Calculated properties

Formula & Space group & Case & Theory & Remark & Result & lab value \\
\hline
In2 Li1 Na1 Te4 & I-4 & strained +4.5% in shear between [001] and [100] & rMGGAC & doubtful: the run may have ended in a false, metastable or unconverged electronic or spin state & calculated min. direct gap 2.517 eV & - \\
SrCaYAgSe4 & P2/m & -0.8% biaxial strain in the (001) plane & DFT-PBEsol & - & calculated min. direct gap 1.114 eV & - \\
Ag1 Cu1 Se4 Si1 Zn1 & I-4 & biaxially strained by +1% in the (100) plane & HSE12 & - & calculated min. direct gap 1.787 eV; E_strain 0.978 meV atom⁻¹; avg. in-plane stress (+ = tension) 0.681 GPa & - \\
α-quartz GeO2 & P3121 & +2.25% shear strain between [1-100] and [11-20] & GW (G0W0@r2SCAN) & - & calculated min. direct gap 6.544 eV & unstrained GeO2 (hexagonal, quartz type, P3121): band gap = 6.6 eV \\
GaAl2As3 & I-4m2 & +1% uniaxial strain along [001] & DFT-HSE06 & - & calculated min. direct gap 2.126 eV & - \\
H1 I2 K1 Sn1 & P21/m & - & vdW-DF2 & - & calculated min. direct gap 2.254 eV & - \\
Cl4 Cs2 Rb1 Tl1 & I4/mmm & -1% uniaxial strain parallel to [001] & r2SCAN0 & - & calculated min. direct gap 5.955 eV; E_strain 0.555 meV atom⁻¹; σ (uniaxial, tension positive) -0.400 GPa & - \\
Br6 Cs1 Li1 Rb1 Rh1 & P3m1 & +3% biaxial strain in (11-20), no Poisson relaxation & B3PW91 & - & calculated min. direct gap 3.398 eV & - \\
potassium nitrite & Imm2 & - & revPBE0 & - & calculated min. direct gap 5.494 eV & - \\
Pt1 Se6 Sn1 Ti1 & P312 & - & HSE03 & - & calculated min. direct gap 0.908 eV & - \\
Cs1 Sb1 Sn1 & P3m1 & - & DFT-HSE06 & - & calculated min. direct gap 0.542 eV & - \\
K2PbSe2O8 & R-3m & -2.4% biaxial strain in the (11-20) plane & DFT-HSE06 & - & calculated min. direct gap 5.683 eV & - \\